First-principles data

Compound  Case  Method  Result
CH5N in water  singlet; ligand, in any protonation state: methylamine  B3LYP-D4/C-PCM with no outer waters  N-H bond length of the most positive H 1.022 Å; zero-point energy 166.5 kJ/mol
C4H5NO2 in water  singlet, protonated at amide N; ligand, in any protonation state: succinimidate  B3LYP-D4/C-PCM with no outer waters  N-H bond length of the most positive H 1.021 Å; zero-point energy 239.9 kJ/mol
[Cu(C3H4N2)2]⁺ cation in water  linear, singlet, ligand bound by 2 ring N, protonated at ring N ×2; ligand, in any protonation state: pyrazole  B3LYP-D4/C-PCM with no outer waters  N-H bond length of the most positive H 1.019 Å; zero-point energy 384.8 kJ/mol; coordination number of Cu 2
N2H4 in water  singlet; ligand, in any protonation state: hydrazine  B3LYP-D4/C-PCM with no outer waters  N-H bond length of the most positive H 1.021 Å; zero-point energy 139.0 kJ/mol
C2H3N3 in water  singlet, protonated at ring N; ligand, in any protonation state: 1,2,3-triazole  B3LYP-D4/C-PCM with no outer waters  N-H bond length of the most positive H 1.021 Å; zero-point energy 155.2 kJ/mol
[Co(NH3)6]³⁺(aq)  singlet with an octahedral ligand arrangement  B3LYP-D4/C-PCM with no outer waters  N-H bond length of the most positive H 1.025 Å; zero-point energy 630.7 kJ/mol; coordination number of Co 6